According to HSE06, the MgHgS2 (010) surface in #26 (film thickness 7.0 Å) has a mean distance to the nearest neighbour of 2.434 Å, a distance between the film's outermost nuclei of 4.986 Å and a shortest distance between two atoms of 2.405 Å.

According to r2SCAN, Zr8Pt2InGa5 in #139 (remark: doubtful: the cells may differ in a second way, such as a distortion that only some of them made, so their differences needn't come from the stated change) has a mean distance to the nearest neighbour of 2.920 Å.

According to r2SCAN, the CrPd5Au6 (001) surface in #71 (film thickness 17.9 Å) (remark: not the ground state) has a mean distance to the nearest neighbour of 2.797 Å, a distance between the film's outermost nuclei of 16.07 Å and a shortest distance between two atoms of 2.747 Å.

According to HSE06, the (11-20) surface of MgCdZnSe3 in P3m1 (6.2 Å film) has a mean distance to the nearest neighbour of 2.486 Å, a distance between the film's outermost nuclei of 4.668 Å and a shortest distance between two atoms of 2.393 Å.

According to r2SCAN, the MgLaPdSi2 (100) surface in #119 (film thickness 12.5 Å) has a mean distance to the nearest neighbour of 2.604 Å, a distance between the film's outermost nuclei of 11.10 Å and a shortest distance between two atoms of 2.348 Å.

According to HSE06, the (10-11) surface of A-type Y2O3 in P-3m1 (5.5 Å film) has a mean distance to the nearest neighbour of 2.127 Å, a distance between the film's outermost nuclei of 4.157 Å and a shortest distance between two atoms of 2.048 Å.

According to r2SCAN, the Ti3Ir2Zn3 (10-10) surface in #189 (film thickness 12.0 Å) has a mean distance to the nearest neighbour of 2.567 Å, a distance between the film's outermost nuclei of 10.36 Å and a shortest distance between two atoms of 2.454 Å.

At the r2SCAN level, the (100) surface of NbSiC2 in Pmn21 (9.5 Å film) shows a mean distance to the nearest neighbour of 1.904 Å, a distance between the film's outermost nuclei of 8.070 Å and a shortest distance between two atoms of 1.806 Å.

According to PBEsol, the (100) surface of FeRhNi2 in I4/mmm (8.9 Å film) has a mean distance to the nearest neighbour of 2.473 Å, a distance between the film's outermost nuclei of 7.111 Å and a shortest distance between two atoms of 2.444 Å.

At the HSE06 level, the CsAcTe2 (11-20) surface in #166 (film thickness 7.2 Å) shows a mean distance to the nearest neighbour of 3.382 Å, a distance between the film's outermost nuclei of 5.413 Å and a shortest distance between two atoms of 3.173 Å.

At the HSE06 level, the chalcopyrite InGaSb2 (110) surface (film thickness 6.7 Å) shows a mean distance to the nearest neighbour of 2.692 Å, a distance between the film's outermost nuclei of 5.183 Å and a shortest distance between two atoms of 2.630 Å.

At the HSE06 level, the KAs (001) surface in #19 (film thickness 5.8 Å) shows a mean distance to the nearest neighbour of 2.858 Å, a distance between the film's outermost nuclei of 4.669 Å and a shortest distance between two atoms of 2.489 Å.

At the r2SCAN level, the BaRh2GeP (100) surface in #107 (film thickness 8.0 Å) shows a mean distance to the nearest neighbour of 2.509 Å, a distance between the film's outermost nuclei of 6.905 Å and a shortest distance between two atoms of 2.246 Å.

According to HSE06, the Al4PAsSb2 (11-20) surface in #156 (film thickness 8.3 Å) has a mean distance to the nearest neighbour of 2.472 Å, a distance between the film's outermost nuclei of 7.169 Å and a shortest distance between two atoms of 2.289 Å.

At the PBEsol level, the (11-20) surface of Mn4AlSnC2 in P-6m2 (4.4 Å film) (remark: not the ground state) shows a mean distance to the nearest neighbour of 2.066 Å, a distance between the film's outermost nuclei of 3.319 Å and a shortest distance between two atoms of 1.840 Å.

According to HSE06, the RbCrCl3 (110) surface in #15 (film thickness 12.0 Å) (remark: not the ground state) has a mean distance to the nearest neighbour of 2.578 Å, a distance between the film's outermost nuclei of 10.62 Å and a shortest distance between two atoms of 2.378 Å.

At the r2SCAN level, the (100) surface of Ba2SrAg in Pnma (8.5 Å film) shows a mean distance to the nearest neighbour of 3.373 Å, a distance between the film's outermost nuclei of 7.068 Å and a shortest distance between two atoms of 3.182 Å.

At the HSE06 level, the ZnAlPS (11-20) surface in #160 (film thickness 9.6 Å) shows a mean distance to the nearest neighbour of 2.300 Å, a distance between the film's outermost nuclei of 8.137 Å and a shortest distance between two atoms of 2.226 Å.

According to r2SCAN, the MgPtNiAl (110) surface in #216 (film thickness 17.0 Å) has a mean distance to the nearest neighbour of 2.572 Å, a distance between the film's outermost nuclei of 15.54 Å and a shortest distance between two atoms of 2.463 Å.

At the r2SCAN level, the (101) surface of CaNi4Sn2 in I4/mcm (5.4 Å film) shows a mean distance to the nearest neighbour of 2.471 Å, a distance between the film's outermost nuclei of 4.552 Å and a shortest distance between two atoms of 2.330 Å.

At the r2SCAN level, the Sc3RuAl3Sn2 (10-10) surface in #189 (film thickness 18.0 Å) shows a mean distance to the nearest neighbour of 2.684 Å, a distance between the film's outermost nuclei of 16.48 Å and a shortest distance between two atoms of 2.571 Å.

According to r2SCAN, the RuWO5 (110) surface in #38 (film thickness 4.0 Å) has a mean distance to the nearest neighbour of 1.808 Å, a distance between the film's outermost nuclei of 4.782 Å and a shortest distance between two atoms of 1.665 Å.

At the PBEsol level, the UPS (100) surface in #129 (film thickness 7.4 Å) shows a mean distance to the nearest neighbour of 2.632 Å, a distance between the film's outermost nuclei of 5.874 Å and a shortest distance between two atoms of 2.433 Å.

According to r2SCAN, the Heusler YAg2In (110) surface (film thickness 7.3 Å) has a mean distance to the nearest neighbour of 2.964 Å, a distance between the film's outermost nuclei of 5.019 Å and a shortest distance between two atoms of 2.946 Å.